{"compound": "trigonal GaNbC2", "space_group": "P-3m1", "system": "(11-20) face, 3.5 Å film", "method": "DFT (PBEsol)", "remark": "doubtful: the gap is so narrow that the bands may be crossed or inverted", "computed band-gap energy [eV]": 0.08}
{"compound": "hexagonal Co6MgSi6", "space_group": "P6/mmm", "method": "r2SCAN meta-GGA", "computed band-gap energy [eV]": 0.00}